First-principles data

Calculations on Sr2Mg (I4/mmm, #139) with r²SCAN yield a G-modulus of 10.5 GPa, a modulus of elasticity of 25.9 GPa, a Poisson's ratio of 0.23, a crystallographic density Dx of 2.54 g/cm³, a bulk modulus of elasticity of 16.2 GPa and a Ranganathan–Ostoja-Starzewski anisotropy index of 0.70.

Calculations on orthorhombic Gd2TiO5 with r²SCAN yield a G-modulus of 66.4 GPa, a modulus of elasticity of 172 GPa, a Poisson's ratio of 0.30, a crystallographic density Dx of 6.60 g/cm³, a bulk modulus of elasticity of 141 GPa and a Ranganathan–Ostoja-Starzewski anisotropy index of 0.22.

With r²SCAN+rVV10, we obtain for C6H12CaO12Zn (C2/c, #15) a G-modulus of 15.7 GPa, a modulus of elasticity of 40.8 GPa, a Poisson's ratio of 0.30, a crystallographic density Dx of 2.23 g/cm³, a bulk modulus of elasticity of 30.3 GPa and a Ranganathan–Ostoja-Starzewski anisotropy index of 1.5.

Calculations on C6H6N2O2 (P21/c) with r²SCAN+rVV10 yield a G-modulus of 10.7 GPa, a modulus of elasticity of 27.8 GPa, a Poisson's ratio of 0.30, a crystallographic density Dx of 1.61 g/cm³, a bulk modulus of elasticity of 22.1 GPa and a Ranganathan–Ostoja-Starzewski anisotropy index of 4.5.